Computed values

SiO2/Si(001) under 1.5% biaxial compressive strain, interstitial H (charge +1; 8.1 Å into the Si from the interface; nearest its centre are H at 0.0 Å, Si at 1.6 Å and Si at 1.6 Å) in a stack by PBEsol on HSE06 geometries (remark: atoms' shifts narrowly missed their lab check; one small model of the interface) -> initial-state Si 2p BE with the defect minus that without it, for one atom 3.3 Å from the defect center 0.38 eV, initial-state ΔBE(Si 2p) due to the defect (avg. of 2 atoms, 3.6 Å from defect center) 0.31 eV, initial-state ΔBE(Si 2p) due to the defect (avg. of 4 atoms, 3.8 Å from defect center) 0.30 eV, initial-state ΔBE(Si 2p) due to the defect (avg. of 2 atoms, 4.1 Å from defect center) 0.29 eV